amorphous In-Ga-Zn oxide (In:Ga:Zn = 2:1:1), O atom (neighbours Ga at 1.86 Å (which has 4 O), Ga at 1.90 Å (4 O), In at 2.26 Å (6 O); 2.5 Å from the defect) at interstitial H (charge -1; as H on metal; nearest metals Ga at 1.7 Å, Ga at 1.7 Å, Ga at 2.8 Å, Ga at 3.1 Å and Zn at 3.3 Å) by r²SCAN ΔSCF (remark: not checked against measurements; a learned potential made the glass; usually not the lowest form at this charge; without the cell's charged background, about 0.2 eV higher per unit of positive charge) => core-level O 1s binding-energy shift (relative to its element's mean in the defect-free film) -0.04 eV
zeta-niobium pentoxide, gallium-for-niobium substitution (Ga_Nb) by r²SCAN with HSE06 band edges + a polaron self-interaction correction (remark: a charge may not be stable; such peaks were too low in GaN) => emission peak if radiative (electron capture at charge -1) 1.50 eV
SiMe3(OMe) adsorbed on bare Rh(111), intact molecule, surface coverage 1.01 nm^-2 by r²SCAN+rVV10 => shortest bond from adsorbate O to surface Rh 2.31 Å, largest change in Si-O bond length on adsorption 0.045 Å, largest change in C-O bond length on adsorption 0.022 Å, largest change in C-H bond length on adsorption 0.014 Å
organosilicate glass (SiCOH) with CH3/Si = 1/3 (Si30C10O55H30 model), reaction Si-O + HCl → Si-Cl + H-O of one molecule with one Si-O bond, at one 1.63 Å bond picked for a low product, with the attacked Si bonded to 3 O and 1 C, and the leaving O to 2 Si at an angle of 151° to the bond, at the transition state by r²SCAN+rVV10 (remark: the glass is a bond-switching model) => distance from the attacked Si to the leaving O 2.00 Å, distance from the attacked Si to the molecule's Cl 2.41 Å, distance from the molecule's Cl to the transferred H 1.90 Å, distance from the leaving O to the transferred H 1.01 Å
amorphous Ga-Zn oxide (Ga:Zn = 1:5), O atom (bonded to 1 Ga and 3 Zn at 1.85 to 2.12 Å), defect-free, quenched sample 2 by DFT (r2SCAN) (remark: such values missed their lab check; a learned potential made the glass) => quadrupole coupling C_Q of ¹⁷O -3.87 MHz, field-gradient asymmetry η 0.30
intermediate complex in the ligand exchange Pt(CH2CHCH2)2 + AlCl3 → Pt(CH2CHCH2)Cl + Al(CH2CHCH2)Cl2 in the gas phase, total spin 0, having both the existing and the new bonds by ωB97X-D3(BJ) => Pt-C distance (bond that the reaction breaks) 2.20 Å, Pt-C Mayer bond order (bond that the reaction breaks) 0.95, Al-Cl distance (bond that the reaction breaks) 2.25 Å, Al-Cl Mayer bond order (bond that the reaction breaks) 0.76, Pt-Cl distance (bond that the reaction forms) 2.41 Å, Pt-Cl Mayer bond order (bond that the reaction forms) 0.41
amorphous InGaZnO4 of low density (5.24 g/cm³), hydroxyl's O at interstitial H (charge +1) by r²SCAN with a full core hole (remark: such values missed their lab check; a learned potential made the glass; some sites aren't minima in HSE06; some sites include a lasting rearrangement of the glass) => shift of the centroid of the O K-edge absorption (relative to the same atom without the defect, mean over the 3 sites where it's bonded to 1 In and 1 Ga) 1.01 eV, shift of the centroid of the O K-edge absorption (relative to the same atom without the defect, mean over the 3 sites where it's bonded to 1 In and 2 Zn) 0.68 eV
amorphous In-Ga-Zn-O (In:Ga:Zn = 2:3:1), O atom (bonded to 1 In and 2 Ga; 3.12 Å from the defect) at an O vacancy holding one H (charge +1; as H on metal; the missing O was bonded to 1 In and 2 Ga; nearest metals Ga at 1.8 Å, In at 2.2 Å, Ga at 2.9 Å, Ga at 3.4 Å and Ga at 3.6 Å) by HSE06 on r²SCAN geometries (remark: such values missed their lab check; a learned potential made the glass; includes a lasting rearrangement of the glass) => quadrupole coupling C_Q of ¹⁷O 6.63 MHz
gas-phase oxidative addition of N2H4 to MoCl4 to form Mo(NH2)2Cl4 by ωB97X-D3(BJ) (remark: spin-contaminated) => transition-state entropy at 298 K and 1 bar (relative to the separated reactants, singlet path, step 1 of 2) -171.1 J/(mol K), zero-point contribution to the transition-state enthalpy (relative to the separated reactants, singlet path, step 1 of 2) 7.9 kJ/mol
Cl/NiAl(110) with 17.3 Cl atoms nm⁻² adsorbed on the originally clean surface, removal of one surface atom as Ni(g), simulation cell with a 0.92 nm² cross-section parallel to the surface by rev-vdW-DF2//r²SCAN+rVV10 (remark: not checked against measurements; a rebuilt layer, which a real surface needn't reach; an upper bound; r2SCAN+rVV10's magnetism here may be an artefact) => removal energy (at the easiest site found, with any ligands taken from the surface) 4.82 eV
bare Si(100) showing the p(2×2) buckled-dimer structure, reaction MoO2Cl2 → MoO2Cl* + Cl* (dissociative adsorption), cell cross-section 1.18 nm² parallel to the surface by r²SCAN+rVV10 (remark: a more strongly bound state lies off this path; an electron probably moves on adsorption; the surface has already gained unpaired spins) => zero-point correction to the adsorption energy before reaction 0.03 eV
4H-silicon carbide, carbon–vacancy defect pair (C_Si–V_Si), 4H, charge state -3, S = 1/2, hexagonal and quasi-cubic Si sites, approximately Cs symmetry by hybrid DFT (HSE06) => net spin on all the C atoms 0.96 electrons, net spin on all the Si atoms 0.04 electrons
gaseous CH2FCH2F, name: 1,2-difluoroethane by PBE0-D3(BJ)//ωB97X-D3(BJ) (remark: not checked against measurements; the ion is at best metastable; a dipole-bound anion wouldn't show in this basis) => adiabatic electron affinity (the anion is in loosely held pieces) -0.69 eV
cyclo[CH(CH2CH3)CH2CH2CH2CH2CH2]* + * → cyclo[C(CH2CH3)CH2CH2CH2CH2CH2]* + H* over Mo(321) by RPBE//rev-vdW-DF2 (remark: not checked against measurements) => reaction energy (each species adsorbed separately) -0.27 eV
selenium atom replacing sulfur in a free-standing 1T-SnS2 monolayer by rev-vdW-DF2 (remark: a lower bound, as the guest's own compounds aren't counted; not checked against measurements) => formation energy when neutral (Sn-rich, with Se from solid Se) -0.38 eV, formation energy when neutral (S-rich, with Se from solid Se) 0.18 eV
Pca21-phase ZrO2 doped with 6.25% La and 6.25% Gd (cation-site basis) and containing 3.12% compensating O vacancies (O-site basis), mechanically free, single Zr28La2Gd2O62 SQS, monodomain, long axis as 1, polarization as 3, sign of P taken from the fluorite reference by hybrid DFT (HSE06) (remark: not checked against measurements; the polar phase is strongly distorted) => elastic constant C44 62 GPa, elastic constant C55 54 GPa, elastic constant C66 75 GPa
wurtzite CoO(0001) with 5.7 bridging OH per nm² (a model of native cobalt oxide), reaction O-H* + Ru(EtCp)2 → O-Ru(EtCp)* + EtCpH (Ru(EtCp)2 = bis(ethylcyclopentadienyl)ruthenium), lateral cell area 1.40 nm², under 10 Pa of gas by transition-state theory on r²SCAN+rVV10 (remark: this method missed its lab check on sticking probabilities) => log10 of the net rate per site in s⁻¹, ignoring competing reactions (150 °C) -9.9, log10 of the net rate per site in s⁻¹, ignoring competing reactions (250 °C) -8.2, log10 of the net rate per site in s⁻¹, ignoring competing reactions (350 °C) -7.0, log10 of the net rate per site in s⁻¹, ignoring competing reactions (450 °C) -6.2
hexagonal close-packed titanium, germanium–vacancy defect pair (Ge_Ti–V_Ti), in the lowest-lying minimum on its diffusion path by RPBE => local moment on the solute 0.0 μB, change in the total moment from the defect 0.0 μB
an O vacancy with added N near the interface of amorphous Al2O3 on amorphous InGa3Zn2O8, 5.2 Å into the amorphous Al2O3 from interface 1 by hybrid DFT (HSE06) (remark: one site in one model) => net spin moment (charge state 0) 1 μB, length of the N atom's shortest bond, to Al (charge state 0) 1.845 Å, intrinsic atomic orbital (IAO) charge of the N atom (charge state 0) -0.75 e, largest Hirshfeld spin of one atom, on N (charge state 0) 0.76 μB
*SiH3F → *SiH2F + *H on the Ni/Si-terminated NiSi(111) facet by harmonic transition-state theory on RPBE//rev-vdW-DF2 (remark: no saddle was found on the path; the reactant is unbound in this method, so this means little) => log10 of the forward rate constant in s⁻¹ (200 °C) 10.2, log10 of the forward rate constant in s⁻¹ (300 °C) 10.6, log10 of the forward rate constant in s⁻¹ (400 °C) 11.0
gas-phase dissociative electron attachment e⁻ + NEt → C2H5⁻ + N, parent molecule: ethylnitrene by ωB97M-V//ωB97X-D3(BJ) (remark: not checked against measurements) => thermochemical threshold energy at 0 K 3.43 eV
first transition state in the aqueous oxidation of the Si-Si bond of Si(OH)3-SiH3 (a cluster model of silicon) by H2O2, no further explicit waters, etchant at 1 mol/L, multistep oxidation; at this point: Si-O forms and H transfer by ωB97M-V/SMD//B3LYP-D4 => Si-Si Wiberg bond order (bond to the leaving group) 0.90, intrinsic atomic orbital charge on the central Si 1.52 e, intrinsic atomic orbital charge on the leaving Si 0.32 e, Si-O Wiberg bond order (forming bond) 0.27
SiO2 (amorphous, 4.1 surface OH per nm²), C atom (in a molecule with no bond to the surface; bonded to 2 H, N and C; one of 2 alike) of intact adsorbed SiMe3(NEt2), surface concentration Γ = 0.69 nm⁻² by r²SCAN+rVV10 (remark: one small patch, and a learned potential made the glass; the surface is metastable, as it has a lower form; at best metastable, as a reacted form is lower) => bond length C-H 1.09 Å, bond length C-N 1.48 Å, bond length C-C 1.52 Å, height above the adsorbate-free surface's top heavy atom 2.3 Å
amorphous HfO2 with 6.7 OH per nm², reaction O-H* + Ru(tmm)(CO)3 → O-Ru(CO)3(tmm·H)* (Ru(tmm)(CO)3 = tricarbonyl(trimethylenemethane)ruthenium) at a full inhibitor layer of butylphosphonic acid (bound by BuPO3H2 + OH* → PC4H10O3* + H2O; 3.3 per nm²), less one molecule per cell,, 1.19 nm² cell, gas at 10 Pa by transition-state theory on HSE06-D3(BJ)//r²SCAN+rVV10 (remark: not checked against measurements; a product has no bond to the surface, and might desorb; from a constrained structure, not a true saddle; one patch of a glass that a learned potential made; the true top may be higher; with estimated vibrations) => log10 of the reverse rate constant in s⁻¹ (250 °C) 5.1
the second transition state in the aqueous oxidation of the Si-Si bond of SiH2-Si on an edge of a ten-atom cage cut from silicon and capped with H, as on a (100) face (a cluster model of silicon) by HO2⁻, 3 further explicit waters, etchant at 1 mol/L, multistep oxidation; at this point: Si-O forms, Si-Si breaks and O-O breaks by ωB97M-V/SMD//B3LYP-D4 => Si-Si Wiberg bond order (bond to the leaving group) 0.60, intrinsic atomic orbital charge on the central Si 0.62 e, intrinsic atomic orbital charge on the leaving Si -0.06 e
amorphous In-Ga-Zn-O (In:Ga:Zn = 2:1:2), O atom (bonded to 2 In and 2 Zn; 2.78 Å from the defect) at an O vacancy (charge 0; the missing O was bonded to 1 In and 3 Zn; nearest metals Zn at 1.5 Å, Zn at 1.6 Å, In at 2.0 Å, Zn at 3.1 Å and Ga at 3.6 Å) by DFT (r2SCAN) (remark: not checked against measurements; a learned potential made the glass; with the core hole its sign may differ) => initial-state O 1s binding-energy shift (relative to its element's mean in the defect-free film) 0.17 eV, initial-state O 1s binding-energy shift (relative to the same atom without the defect) -0.02 eV
the gas-phase oxidative addition Co(CO)2(NO) + Si2H6 → Co(SiH3)2(CO)2(NO) by ωB97M-V//ωB97X-D3(BJ) (remark: this method missed its lab check on transition metals' reaction enthalpies; spin-contaminated; the path may end in a higher isomer of the product) => reaction enthalpy at 298 K -66.6 kJ/mol, Gibbs energy of reaction at 100 °C and 1 bar 1.4 kJ/mol, Gibbs energy of reaction at 200 °C and 1 bar 20.8 kJ/mol, Gibbs energy of reaction at 300 °C and 1 bar 40.4 kJ/mol, Gibbs energy of reaction at 400 °C and 1 bar 59.9 kJ/mol
elementary step Al(CH3)2* + TiF4* → Al(CH3)2F* + TiF3* on Al-terminated Al3Ti(110) by optB88-vdW//rev-vdW-DF2 (remark: the same calculation in rev-vdW-DF2 missed its lab check; the saddle has no imaginary mode on a rigid slab) => activation barrier from the separately adsorbed reactants 0.63 eV
trivalent Si center back-bonded to two N atoms and one O atom near the Si(001)/Si2N2O interface, 3.4 Å into the amorphous Si2N2O from interface 2, total charge 0, reaction: Si-H + HF → Si-F + H2 by hybrid DFT (HSE06) (remark: one path at one site in one model; not checked against measurements) => reverse barrier 2.25 eV
intermediate minimum on the potential energy surface for the gas-phase oxidative addition Co(CH2CHCH2)(CO)2 + H2 → CoH2(CH2CHCH2)(CO)2, total spin 0, having both the existing and the new bonds by r²SCAN-D4//ωB97X-D3(BJ) (remark: not checked against measurements) => enthalpy at 298 K relative to the separated reactants -11.6 kJ/mol
Ta(CH3O)2(NH3) on N-terminated ε-TaN(10-11) by rev-vdW-DF2 => shortest bond from adsorbate Ta to surface N 1.99 Å, shortest bond from adsorbate Ta to surface Ta 2.86 Å, shortest bond from adsorbate O to surface Ta 2.10 Å, longest Ta-O bond length within the adsorbate 2.15 Å, longest C-O bond length within the adsorbate 1.43 Å, Ta-N bond length within the adsorbate 2.34 Å
TiO2(101) (anatase, clean surface), ordered monolayer of the thiol C18H38S (R-SH → RS* + H*, R = octadecyl, H* on a surface anion), molecules packed at 2.58 per nm², 1 to a cell by rev-vdW-DF2 (remark: not checked against measurements; protons moved, so the layer isn't quite the equation's product) => reaction energy per molecule (from the uncoated surface and the gas, negative if favourable) -2.27 eV, reaction energy per area (from the uncoated surface and the gas, negative if favourable) -5.9 eV/nm²